Simulation summary

Calculations on WIrAl2 (space group P4/nmm) with r2SCAN yield a mass density of 12.30 g/cc, a formation energy ΔE_cp relative to the most competing phases of 136 meV/atom, an E_coh per atom of 6.09 eV/atom and a total density of states (TDOS) at E_F of 0.12 per eV per atom.
In experiments on MnB (Pnma), the density is 6.2 g/cm³ (288 K). With r2SCAN, we obtain for beta-manganese monoboride a mass density of 6.56 g/cc, a formation energy ΔE_cp relative to the most competing phases of -81 meV/atom, an E_coh per atom of 5.18 eV/atom and a total density of states (TDOS) at E_F of 0.19 per eV per atom.
Calculations on vanadyl molybdate (space group P4/nmm) with r2SCAN+U yield a mass density of 3.90 g/cc.
With r2SCAN, we obtain for Li3BeH5 (space group Fm-3m) a mass density of 0.76 g/cc, a formation energy ΔE_cp relative to the most competing phases of 46 meV/atom and an E_coh per atom of 2.58 eV/atom.
With r2SCAN, we obtain for NaCu3Nb4O12 (space group Im-3) a mass density of 5.88 g/cc, an E_coh per atom of 5.89 eV/atom and a total density of states (TDOS) at E_F of 0.07 per eV per atom.
With r2SCAN+rVV10, we obtain for BaZnCl4 (space group I41/a) a mass density of 3.48 g/cc, a formation energy ΔE_cp relative to the most competing phases of -2 meV/atom and an E_coh per atom of 3.75 eV/atom.
With r2SCAN, we obtain for Ti4Ni9Pd3 (space group Amm2) a mass density of 8.78 g/cc, a formation energy ΔE_cp relative to the most competing phases of 33 meV/atom, an E_coh per atom of 5.04 eV/atom and a total density of states (TDOS) at E_F of 0.19 per eV per atom.
Calculations on SrCu2O3 (space group Cmmm) with r2SCAN yield a mass density of 5.51 g/cc, a formation energy ΔE_cp relative to the most competing phases of 0 meV/atom and an E_coh per atom of 4.56 eV/atom.